## metal-insulator-metal stack of amorphous HfO₂ and amorphous SiO₂ with TiN(001) electrodes (oxygen excess of 1.7 nm⁻²), model's 2 Hf atoms bonded to six O and one N in the amorphous HfO2 in a stack
PBEsol on r2SCAN geometries results
remark: atoms' shifts narrowly missed their lab check; one small model of the interface; the shift's zero is unsure by a few tenths of an eV; the frozen core made Hf's shifts 21% too large in test molecules
mean hafnium 4f core-level binding-energy shift (initial state) from the average over the amorphous HfO₂ region 3 to 5.5 Å from the metal: -0.18 eV
lowest Hf 4f binding energy shift in the initial-state approximation, relative to the average binding energy in amorphous HfO₂ at 3–5.5 Å from the metal: -0.41 eV
highest initial-state Hf 4f chemical shift referenced to the mean peak position in amorphous HfO₂ between 3 and 5.5 Å from the metal: 0.06 eV

## the aqueous cleavage of the Hf-O bond of Hf(OH)3-OTi(OH)3 (a cluster model of doped or mixed HfO2) by H3PO4, 3 further explicit waters, etchant at 1 mol/L, an alternative to the lowest path found, a path on which the metal first binds the new group
r2SCAN-D4/SMD//B3LYP-D4 results
remark: this method missed its lab check; rough, as a constrained structure stands in for a saddle; the metal has fewer neighbors than in many solids, so may react far more easily than its film; the metal may hold too few waters; ωB97M-V's barriers on metals are below measured ones; forms with a further bridge, which can be much lower, were left out
activation free energy at 25 °C (largest rise from the reactants or any earlier minimum): 80.0 kJ/mol

## loss of one H atom from adsorbed CHCHC to the surface, forming CCHC* and H*, on Al-terminated Al₃Ti(110)
harmonic transition-state theory on RPBE//rev-vdW-DF2 results
base-10 logarithm of the forward reaction rate constant in s⁻¹ at 200 °C: 2.0
base-10 logarithm of the forward reaction rate constant in s⁻¹ at 300 °C: 4.0
base-10 logarithm of the forward reaction rate constant in s⁻¹ at 400 °C: 5.4
log10(k_rev/s⁻¹) at 300 °C, per site at unit coverages: 6.6

## gas-phase dissociation InMe2(NH2) → InMe2 + NH2
r2SCAN-D4//ωB97X-D3(BJ) results
remark: not checked against measurements
BDE(0 K): 3.04 eV